Compound; Symmetry; Case; Functional; Remark; Ionization energy [eV]
tetragonal Mn2GeSe4(101) slab; I-42m; 10.1 Å film; HSE06; "not the ground state; doubtful: this k-mesh is coarse for a metal"; 6.24
monoclinic V2MnBr6; C2/m; two-dimensional (2D) nanosheet, 1 layer; LDA; not the ground state; 4.65
monoclinic Ca3Ag2F8(100) slab; P2/m; 13.3 Å film; vdW-DF3-opt1; -; 5.92
monoclinic Cu2HgGeSSe3(010) slab; Cm; 8.0 Å film; GGA-PBEsol; -; 5.42
orthorhombic ordered Mg0.5Cd0.5S0.5Se0.5(100) slab; Pmn2_1; 4.2 Å film; r²SCAN; -; 6.50
orthorhombic Ag2TlAsS4(100) slab; I222; 10.0 Å film; v2-sregTM; doubtful: the cells may differ in a second way, such as a distortion that only some of them made, so their differences needn't come from the stated change; 5.29
Pb2SnS3; -; (100) film, about 8 Å thick ({110} on the underlying cubic axes), with Zn for the outermost Pb; vdW-DF3-opt1; -; 5.15
trigonal CaZn2Bi2(11-20) slab; P-3m1; 9.1 Å film; PBEsol+D3(BJ); -; 3.81
tetragonal NaHgPS4(100) slab; I-4; 15.9 Å film; HLE17; doubtful: the cells may differ in a second way, such as a distortion that only some of them made, so their differences needn't come from the stated change; 7.06
monoclinic Cs2SiH2F4(010) slab; C2/m; 5.9 Å film; N12-SX; -; 6.35
tetragonal PuOF(100) slab; P4/nmm; 7.8 Å film; r²SCAN; -; 2.03
tetragonal ThNCl(101) slab; P4/nmm; 10.5 Å film; r²SCAN; -; 4.88
tetragonal AgCuAl2Se4(100) slab; I-42m; 5.6 Å film; GGA-PBEsol; -; 5.57
IrAsTe; -; thin film exposing the (010) face, about 12 Å thick; HISS; -; 5.59
trigonal CdZn2S2Te(11-20) slab; P3m1; 6.1 Å film; GGA-PBEsol; -; 5.57
Ba2Zn2O2SeTe; P3m1; (11-20) surface, 4.2 Å film; r2SCAN+D3(BJ)-ATM; -; 4.48
rhombohedral ordered ZnS0.5Te0.5(11-20) slab; R3m; 6.1 Å film; HSE06@PBE; -; 6.10
hexagonal CsVCl3; P63/mmc; (10-10) surface, 12.4 Å film; HSE06; not the ground state; 4.13
LaOAt; -; selenium-on-oxygen substitution (Se_O) in a sheet, 1 in 8; TASK; -; 6.18
rhombohedral AcCuF6(11-20) slab; R-3m; 7.1 Å film; HSE06; -; 10.66
orthorhombic In2SnTeO8(010) slab; Cmmm; 10.5 Å film; LDA; -; 7.58
CdI2-type HfSe2; -; two-dimensional (2D) nanosheet, 1 layer; LDA; -; 5.72
orthorhombic Al2GaPAs2(010) slab; Imm2; 5.9 Å film; HSE06@PBE; -; 5.79
orthorhombic GaAl2B2N5(010) slab; Imm2; 7.1 Å film; LDA; -; 4.47